DFT results

Within DFT-r2SCAN, CaYSi4 in No. 119 is found to have an unscreened Drude plasma frequency ħω_p of 4.66 eV, a lowest principal unscreened plasma frequency of 3.05 eV, a lowest-energy plasmon of 15.49 eV, a Q_LSP (−ε′/ε″) at 633 nm of 0.15, a solar energy absorption of an opaque layer of 41 % and a luminous transmittance of a 10 nm thick film of 26 %.